DFT results

| formula | symmetry | functional | E_f [eV atom⁻¹] |
|---|---|---|---|
| TaNbW₂S₅O₃ | #8 | GGA-PBEsol | -1.21 |